Crystal; Symmetry; System; Functional; Remark; Mean electron mass [m_e]
MgLi2SiS4; Pmn21; -; r2SCAN+D4; -; 0.60
Cu2InGaO4; No. 164; -; WC; -; 0.43
BiSbS2I2; No. 31; -; r2SCAN+rVV10; -; 0.35
CaYGaO4; I4mm; -; LDA; -; 0.62
Sc2GaAlO6; No. 187; -; r2SCAN; -; 0.58
InGaAlAs3; Pmm2; +1.5% uniaxial strain along [001], other dimensions held; PBEsol; -; 0.03
Si2GeO6; No. 21; (001) in-plane biaxial strain of -2%; GLLB-SC; -; 0.60
Ga5AlAs6; C222; -; r2SCAN+D3(BJ); -; 0.05
BaNi2Sb2O8; No. 146; -; PBEsol; doubtful: the gap is so narrow that the bands may be inverted; 0.35
InGa3O6; No. 8; (010) in-plane biaxial strain of -1%; PBE; -; 0.21
LaZnPO; No. 129; (100) in-plane biaxial strain of -1%; r2SCAN; -; 0.26
Cd4HgTe5; R3m; -; AM05; doubtful: the gap is so narrow that the bands may be inverted; 0.03